First-principles data

[r2SCAN+rVV10] MgSe(100) deposited on PbS(100): separation work = 0.40 J/m², shortest nearest-neighbour distance across the interface = 2.60 Å, interface dipole potential = 0.42 eV